Computed values

Formula, Space group, System, Theory, Result, experimental value
(1 -1 0)-oriented Ca32HfTi7N32 surface, P1, -, r²SCAN, surface energy 1.10 J m-2, -
AgSbS, Pnma, -, "HSE06 (on a learned potential's structures, which DFT didn't relax again where its forces were small, with any size correction from that potential's own relaxations, and in HSE06's lattice)", "activation energy for silver migration in all three dimensions by the vacancy mechanism, calculated with HSE06 1.073 eV", -
KHCO3, P21/c, -, r²SCAN+rVV10, heat of formation -1.66 eV atom⁻¹, formation enthalpy = -963.2 kJ/mol (298 K)
(1 0 0)-oriented antiperovskite Er3InN surface, -, -, RPBE, E_ads(N) from RPBE -2.84 eV, -
(3 3 1)-oriented Ti2TcCo surface, Fm-3m, -, r²SCAN, surface energy 2.87 J m-2, -
Sr12Al14O33, I-4, Mn on Al's site, "the study of a defect (r²SCAN, along one configuration coordinate)", defect luminescence FWHM at 300 K 0.83 eV; HR factor of the defect 20.5, -
HfZr5BN5, C2/m, no spin, r²SCAN, ρ_calc 8.00 g cm⁻³; cohesive energy Ec 7.16 eV atom⁻¹; electronic DOS g(EF) 0.289 per eV per atom, -
Y2MgCu2, P4/mbm, (110) surface, r²SCAN, E_vac − EF 3.45 eV, -
NiIrO4, Cmmm, -, r²SCAN+U, max. atomic moment 1.60 μ_B; net magnetization 0.00 T; abs((N_↑ − N_↓)/(N_↑ + N_↓)) at EF 0.00 %; ferromagnetic stabilization energy relative to the lowest competing magnetic order -11 meV per magnetic atom, -
spinel Er2MgSe4, -, -, r²SCAN+rVV10, shear modulus 22 GPa; Young's modulus (Y) 58 GPa, -
minium (Pb3O4), -, interstitial hydrogen atom, "r²SCAN, against HSE06's band edges", "donor ionisation energy (EC − ED) 0.48 eV; deepest defect energy level (above the VBM or below the CBM, whichever is closer) 0.48 eV; acceptor transition level relative to the valence band maximum 1.61 eV; defect formation energy of interstitial hydrogen in the +1 charge state for EF at the top of the valence band -1.15 eV", -
BiTeSe4, P2/m, -, r²SCAN+rVV10, atomic volume 27.7 A^3/atom, -